1. delafossite YCuO₂ (space group R3̄m), Ti(Y), 1/7 substitution: PET-OMat-S (machine-learned potential) energy of substitution 2.03 eV
2. La₂Pt₂Pd₄B (lanthanum platinum palladium boride) (space group I4/mmm), Ni(Pt), 1/8 substitution: r2SCAN energy of substitution 1.44 eV
3. Ag₃P₁₁ (silver phosphide) (space group Cm), Sn(P) (site 5 of 7), 1/22 substitution: HSE06 energy of substitution 0.97 eV
4. chalcopyrite CuBS₂, Co(Cu), 1/8 substitution: HSE06 (remark: doubtful: it includes the strain energy of another functional's geometry) energy of substitution 0.17 eV
5. Hf₂Zr₂NbS₁₀ (hafnium zirconium niobium sulfide) (space group P3m1), Se(S) (site 4 of 10), 1/30 substitution: HSE06+D3(BJ) (remark: doubtful: it includes the strain energy of another functional's geometry) energy of substitution 0.54 eV
6. Ti₃B₄ (titanium boride) (space group C2/m), Na(Ti) (7-fold site), 1/15 substitution: HSE06 energy of substitution 5.53 eV
7. orthorhombic Cd₂SnO₄, Pb(Cd), 1/8 substitution: PBEsol energy of substitution 0.42 eV
8. intermetallic Y₆Pt₁₃Ga₄ (space group Im3̄m), Ir(Pt) (6-fold site), 1/26 substitution: HSE06 energy of substitution 0.69 eV
9. CaAl₂O₄ (calcium aluminum oxide) (space group P2₁/m), Ga(Ca), 1/4 substitution: HSE06 (remark: doubtful: it includes the strain energy of another functional's geometry) energy of substitution 5.54 eV
10. intermetallic LaAg₄Zn (space group F4̄3m), Zr(La), 1/4 substitution: HSE06 energy of substitution 1.89 eV
11. ordered Cd₀.₄Hg₀.₆Se₀.₆Te₀.₄ (space group Cm), Cl(Se) (site 3 of 3), 1/9 substitution: AM05 (remark: doubtful: it includes the strain energy of another functional's geometry) energy of substitution -0.21 eV
12. Cu2Sb-type MnAlGe (space group P4/nmm), Au(Ge), 1/8 substitution: HSE06 (remark: doubtful: it includes the strain energy of another functional's geometry) energy of substitution -0.33 eV
13. intermetallic Y₃RhIn₂Al₃ (space group P31m), Fe(Al), 1/9 substitution: SevenNet-0 (machine-learned potential) energy of substitution 1.24 eV
14. La₃LuO₆ (lanthanum lutetium oxide) (space group Pm), N(O) (site 1 of 6), 1/18 substitution: HSE06 energy of substitution 5.54 eV
15. Sc4Al3N7 (space group C2/m), Zn substituting for Al (site 1 of 2), 1 in 9: r2SCAN+SOC energy of substitution 3.90 eV
16. cinnabar-type HgSe, Re(Hg), 1/12 substitution: HSE06 energy of substitution 2.73 eV
17. Sr₃GeO (space group Imma), Bi(Ge), 1/8 substitution: PBEsol energy of substitution -0.57 eV
18. H₂Cd₂SO₆ (space group C2/c), Ga(Cd), 1/8 substitution: TM (remark: doubtful: it includes the strain energy of another functional's geometry) energy of substitution 0.61 eV
19. Sr₄Zn₂AlSi₅ (strontium zinc aluminum silicide) (space group P6̄m2), Ag(Zn), 1/6 substitution: OFR2 (remark: doubtful: it includes the strain energy of another functional's geometry) energy of substitution 0.34 eV
20. Pt2In3 (space group P-3m1), Ga substituting for Pt, 1 in 12: optB88-vdW (remark: doubtful: it includes the strain energy of another functional's geometry) energy of substitution 1.81 eV
21. intermetallic V₂CoGa (space group P4/mmm), Al(Co), 1/8 substitution: PET-OMat-S (machine-learned potential) energy of substitution -0.05 eV
22. Li2MgCl4 (space group Cmmm), Sb substituting for Mg, 1 in 4: PET-OMat-S+D3(BJ) (machine-learned potential) energy of substitution 5.41 eV
23. ordered Ga₀.₇₅Al₀.₂₅Sb (space group P4̄m2), Cd(Ga) (site 1 of 2), 1/12 substitution: LDA (remark: doubtful: it includes the strain energy of another functional's geometry) energy of substitution 0.77 eV
24. intermetallic CoAu₂Cu₃Sn₆ (space group P3m1), Cd(Cu) (next to 1 Co, 1 Cu and 6 Sn), 1/9 substitution: SevenNet-0 (machine-learned potential) energy of substitution 0.17 eV
25. α-cristobalite GeO₂, Se(O), 1/16 substitution: vdW-DF-cx (remark: doubtful: it includes the strain energy of another functional's geometry) energy of substitution 2.98 eV
26. intermetallic Co₂Al₅ (space group P6₃/mmc), Ir(Co) (12-fold site), 1/8 substitution: HSE06 (remark: doubtful: it includes the strain energy of another functional's geometry) energy of substitution -1.94 eV
27. ordered MoS₀.₂₅Se₀.₅Te₁.₂₅ (space group Cm), N(Se) (site 2 of 2), 1/4 substitution: SevenNet-0 (machine-learned potential) (remark: doubtful: it includes the strain energy of another functional's geometry) energy of substitution 1.45 eV
28. MgW4Ir5 (space group P4/mmm), Ta substituting for W (site 1 of 2), 1 in 16: PET-OMat-S (machine-learned potential) energy of substitution -0.58 eV
29. intermetallic WRh₃ (space group P6₃/mmc), Pd(Rh), 1/18 substitution: HSE06 energy of substitution 0.60 eV
30. Sc₂C (scandium carbide) (space group P3̄m1), Sb(Sc), 1/18 substitution: vdW-DF2 (remark: doubtful: it includes the strain energy of another functional's geometry) energy of substitution 1.99 eV
31. Na3NbS2Se2 (space group Fmm2), Sb substituting for Se, 1 in 8: HSE06 (remark: doubtful: it includes the strain energy of another functional's geometry) energy of substitution 2.96 eV
32. Al₅N₄As (space group Cm), Sn(Al) (next to 4 N), 1/15 substitution: r2SCAN energy of substitution 4.56 eV